Simulation summary

Within transition-state theory on rev-vdW-DF2//r²SCAN+rVV10, the reaction O-[C4H12NSi]* + RuCp2 → O-Ru(C5H5)* + [C4H12NSi]C5H5 (RuCp2 = bis(cyclopentadienyl)ruthenium) at a full inhibitor layer of bis(dimethylamino)dimethylsilane (bound by SiMe2(NMe2)2 + H* → SiC4H12N* + C2H7N; 2.1 per nm²) on amorphous SiO2 with 4.1 OH per nm² (1.45 nm² cell, gas at 10 Pa) (remark: not checked against measurements; a higher saddle may lie on the way; from a constrained structure, not a true saddle; one patch of a glass that a learned potential made; the slab has a lower form; with estimated vibrations) is found to have a log10 of the net turnover frequency in s⁻¹ at 150 °C, neglecting competing reactions of -43.4, a log10 of the net turnover frequency in s⁻¹ at 250 °C, neglecting competing reactions of -35.3 and a log10 of the net turnover frequency in s⁻¹ at 350 °C, neglecting competing reactions of -29.7.
the dissociation of [Ru(SO4)(H2O)5]⁺ into [Ru(SO4)(OH)(H2O)4] and H⁺ in aqueous solution (ligand, in any protonation state: sulfate) was studied in PBE0-D3(BJ)/SMD//B3LYP-D4 with no outer waters and a literature proton hydration energy (remark: the same calculation in ωB97M-V/SMD missed its lab check; the method's mean absolute error on like measurements is 4.1 log units), where its acid dissociation constant (pKa) at 25 °C equals 0.8.
Within r²SCAN, the Σ11 (554)/(-1-18)[1-10] asymmetric tilt grain boundary in bcc Mo (remark: not checked against measurements) is found to have a work of separation per unit area of 4.54 J m-2.
the gas-phase DI channel e⁻ + MoO2ClBr → 2e⁻ + MoO2Br⁺ + Cl was studied in CCSD(T)//ωB97X-D3(BJ) (remark: not checked against measurements; some of this molecule's thresholds have a large triples correction), where its thermochemical threshold at 0 K equals 13.35 eV.
Slip by 1/2[1-10] on the (110) plane in Ge (Fd-3m, #227) was studied in LDA on r²SCAN geometries (remark: not checked against measurements), where its unstable SFE with out-of-plane relaxation only equals 1338 mJ/m².
the aqueous cleavage of the Si-H bond of Si(OSiH3)(SiH3)(OH)-H (a cluster model of silicon with oxygen) by HF2⁻ (associative attack at 1 molar etchant, with 3 more water molecules included explicitly) was studied in PBE0-D3(BJ)/SMD//B3LYP-D4 (remark: this method missed its lab check; the change with temperature is unreliable), where its common logarithm of the transition-state theory (TST) rate per bond per second in 1 molar etchant at 80 °C equals 4.1.
P42/nmc tetragonal Hf0.5Zr0.5O2, La on 18.8% of cation sites, compensating O vacancies on 4.69% of O sites (stress-free, Hf13Zr13La6O61 SQS supercell, one configuration) was studied in GGA-PBEsol (remark: not checked against measurements; the tetragonal cell is distorted, and is tetragonal only on average; nearer to cubic than to tetragonal), where its smallest pseudocubic lattice constant equals 5.175 Å, its intermediate pseudocubic lattice parameter equals 5.184 Å and its longest pseudocubic lattice parameter equals 5.192 Å.
An O atom (bonded to 3 In; 2.89 Å from the defect) at an O vacancy holding one H (charge +1; as H on metal; the missing O was bonded to 2 In and 2 Zn; nearest metals Zn at 1.7 Å, Zn at 2.0 Å, In at 2.1 Å, In at 3.0 Å and In at 3.5 Å) in amorphous InGaZnO4 generated with a cooling rate of 270 K/ps was studied in LAK on r²SCAN geometries (remark: such values missed their lab check; a learned potential made the glass), where its electric quadrupole coupling constant C_Q of the O-17 nucleus equals 6.26 MHz.
Within optB88-vdW//rev-vdW-DF2, the reaction Al(Me-amd)(C2H5)2* → Al(Me-amd)(C2H5)* + C2H5* on Al-terminated θ-CuAl2(001) (Me-amd: N,N'-dimethylacetamidinate) (remark: the same calculation in rev-vdW-DF2 missed its lab check; the saddle has no imaginary mode on a rigid slab) is found to have an E_a from the adsorbed reactant of 0.61 eV and a transition-state energy referenced to the vapour-phase reactant of -1.34 eV.
La on Si's site in beta-Si3N4 (P63/m) (charge -1, La relaxed off the site, like an interstitial beside a vacancy, no free-carrier scattering, 1e20 defects/cm³) was studied in HSE06 (partly with r²SCAN force constants) + T-matrix and Boltzmann transport (remark: the same calculation in r2SCAN missed its lab check on dopants that give free carriers; the defect's scattering is probably a little low; this method makes the pure crystal's conductivity far too high), where its average defect scattering rate of 2 THz phonons from the force-constant difference alone equals 2.3 ns⁻¹, its average defect scattering rate of 3 THz phonons from the force-constant difference alone equals 29 ns⁻¹, its average defect scattering rate of 4 THz phonons from the force-constant difference alone equals 65 ns⁻¹, its average defect scattering rate of 6 THz phonons from the force-constant difference alone equals 200 ns⁻¹, its average defect scattering rate of 8 THz phonons from the force-constant difference alone equals 220 ns⁻¹ and its average defect scattering rate of 12 THz phonons from the force-constant difference alone equals 200 ns⁻¹.
Within r²SCAN+rVV10, a C atom (bonded to 3 H and C; C-C 1.54 Å; one of 2 alike) of intact adsorbed AlEt3 on amorphous Al2O3 bearing 7.2 fluorine atoms per square nanometer (coverage 0.90 × 10¹⁴ cm⁻²) (remark: one small patch, and a learned potential made the glass; the surface is metastable, as it has a lower form; partly dissociated, with a bond stretched by over 18%; a bond of the surface opens) is found to have a d(C–H) of 1.09 Å and a vertical offset Δz from the highest non-H atom of the pre-adsorption surface of 1.5 Å.
Within r²SCAN+rVV10 on rescaled r²SCAN geometries, the V_Sc–Cl complex in AlSc (Pm-3m, #221) (Cl neighbors: 1 Al + 4 Sc, one Al relocated (Al site → Sc site), incl. vacancy formation energy, μ(Cl) from HCl (reactant) and H2 (product), μ(Sc) from elemental Sc) (remark: not checked against measurements) is found to have a dissolution energy neglecting zero-point vibrations of 1.87 eV and an impurity solution energy after r2SCAN zero-point correction of 1.87 eV.